Calculated properties

- ordered BaZr0.5Ti0.5O3 in Fm-3m, (001) biaxial strain, ε = -2%: rigid-ion Morse (force field) elastic strain energy 10.07 meV/atom, direction-averaged in-plane stress σip (positive for tension) -6.126 GPa
- ordered Cd0.25Zn0.75S0.75Se0.25 in Cm, (001) biaxial strain, ε = +0.8%: PET-MAD-S 1.6 (machine-learned potential) elastic strain energy 0.857 meV/atom, direction-averaged in-plane stress σip (positive for tension) 0.768 GPa
- ordered SnS0.8Se0.2 in Immm, (001) biaxial strain, ε = -1%: DFT-PBE elastic strain energy 1.718 meV/atom, direction-averaged in-plane stress σip (positive for tension) -1.047 GPa
- ordered Ge0.5Si0.5S2 in I-4, +1.5% [001] uniaxial strain: DFT-PBE elastic strain energy 0.360 meV/atom, applied uniaxial stress (σ > 0 for tension) 0.311 GPa